Calculated properties

[HISS] monoclinic AgNCO (P21/m): computed largest Eg near the Fermi energy = 5.165 eV, computed energy gap between occupied and unoccupied states = 5.165 eV
[hybrid DFT (HSE06)] tetragonal BaMn2Bi2 (I4/mmm), (100)-oriented surface, 6.8-Å-thick slab (remark: not the ground state; doubtful: it includes the strain energy of another functional's geometry): E_surf = 1.0 J m⁻²
[HSEsol] tetragonal Ag3CuAl2 (P4mm): electronic density of states near the Fermi level (within about 0.2 eV) = 0.195 states/eV per atom
[r²SCAN+D3(BJ)] monoclinic copper sulfate (P21/m), 2D form, 2-layer stack (remark: not the ground state): EA = 6.6 eV